{"formula": "Mg6HfS8", "sg": "Fm-3m", "xc": "DFT-r2SCAN", "E_form [eV atom⁻¹]": -1.7}
{"formula": "tetragonal Ta5Mo4Co", "sg": "P4/mmm, #123", "xc": "DFT-r2SCAN", "E_form [eV atom⁻¹]": -0.2}
{"formula": "orthorhombic CaInF5", "sg": "Immm, #71", "xc": "DFT-r2SCAN", "E_form [eV atom⁻¹]": -3.4}
{"formula": "monoclinic K2Au2PuTe4", "sg": "C2/m, #12", "xc": "r2SCAN+rVV10", "E_form [eV atom⁻¹]": -0.9}
{"formula": "monoclinic Cd(NH3)2F2", "sg": "C2/m, #12", "xc": "r2SCAN+rVV10", "E_form [eV atom⁻¹]": -1.0}
{"formula": "K2BaCeS4", "sg": "Imma", "xc": "r2SCAN+rVV10", "E_form [eV atom⁻¹]": -2.0}
{"formula": "monoclinic rubidium hexafluorocobaltate(III)", "sg": "C2/m, #12", "xc": "r2SCAN+U", "E_form [eV atom⁻¹]": -2.7}
{"formula": "rhombohedral Y2SnS", "sg": "R3m, #160", "xc": "DFT-r2SCAN", "E_form [eV atom⁻¹]": -1.5}
{"formula": "monoclinic CsInSe2", "sg": "C2/c, #15", "xc": "r2SCAN+rVV10", "E_form [eV atom⁻¹]": -1.2}
{"formula": "tetragonal MgNi2Ga2", "sg": "P4/mbm, #127", "xc": "DFT-r2SCAN", "E_form [eV atom⁻¹]": -0.3}
{"formula": "trigonal rubidium iron molybdate", "sg": "P-3, #147", "xc": "r2SCAN+U", "E_form [eV atom⁻¹]": -2.0}
{"formula": "triclinic Y3RhPd", "sg": "P-1, #2", "xc": "DFT-r2SCAN", "E_form [eV atom⁻¹]": -0.7}
{"formula": "Sr6CaMg5", "sg": "Cmmm", "xc": "DFT-r2SCAN", "E_form [eV atom⁻¹]": 0.0}
{"formula": "monoclinic La8Sn2Si", "sg": "C2/m, #12", "xc": "DFT-r2SCAN", "E_form [eV atom⁻¹]": -0.5}
{"formula": "rhombohedral Cs4Pm3TmS8", "sg": "R-3m, #166", "xc": "r2SCAN+rVV10", "E_form [eV atom⁻¹]": -2.1}
{"formula": "orthorhombic CaCu6In6", "sg": "Immm, #71", "xc": "DFT-r2SCAN", "E_form [eV atom⁻¹]": -0.2}
{"formula": "monoclinic RbLiNpBr5", "sg": "C2/c, #15", "xc": "r2SCAN+rVV10", "E_form [eV atom⁻¹]": -1.9}
{"formula": "rhombohedral CuMnTeS", "sg": "R3m, #160", "xc": "DFT-r2SCAN", "E_form [eV atom⁻¹]": -0.5}
{"formula": "orthorhombic Li7Ge2", "sg": "Cmmm, #65", "xc": "DFT-r2SCAN", "E_form [eV atom⁻¹]": -0.3}
{"formula": "orthorhombic LaAg2", "sg": "Cmcm, #63", "xc": "DFT-r2SCAN", "E_form [eV atom⁻¹]": -0.2}
{"formula": "tetragonal VNiRh6", "sg": "I4/mmm, #139", "xc": "DFT-r2SCAN", "E_form [eV atom⁻¹]": -0.2}
{"formula": "cubic Pu3F8", "sg": "Pm-3m, #221", "xc": "r2SCAN+U", "E_form [eV atom⁻¹]": -4.0}
{"formula": "hexagonal K2BO3", "sg": "P63/mmc, #194", "xc": "DFT-r2SCAN", "E_form [eV atom⁻¹]": -2.0}
{"formula": "trigonal Fr2NpF6", "sg": "P-3m1, #164", "xc": "DFT-r2SCAN", "E_form [eV atom⁻¹]": -3.6}
{"formula": "orthorhombic C5H5ClN4", "sg": "Cmce, #64", "xc": "r2SCAN+rVV10", "E_form [eV atom⁻¹]": -0.1}
{"formula": "orthorhombic MoAl2", "sg": "Cmcm, #63", "xc": "DFT-r2SCAN", "E_form [eV atom⁻¹]": -0.3}
{"formula": "NaCu3F6", "sg": "Cmmm", "xc": "r2SCAN+U", "E_form [eV atom⁻¹]": -1.9}
{"formula": "orthorhombic NaCaVO4", "sg": "Cmcm, #63", "xc": "DFT-r2SCAN", "E_form [eV atom⁻¹]": -2.8}
{"formula": "monoclinic Sr3MgAg3", "sg": "C2/m, #12", "xc": "DFT-r2SCAN", "E_form [eV atom⁻¹]": -0.3}
{"formula": "orthorhombic Nb14IrPd", "sg": "Cmmm, #65", "xc": "DFT-r2SCAN", "E_form [eV atom⁻¹]": -0.1}
{"formula": "rhombohedral MgPt4Ga2Al", "sg": "R-3m, #166", "xc": "DFT-r2SCAN", "E_form [eV atom⁻¹]": -0.8}
{"formula": "monoclinic La4SiSbS2", "sg": "P2/m, #10", "xc": "r2SCAN+rVV10", "E_form [eV atom⁻¹]": -1.8}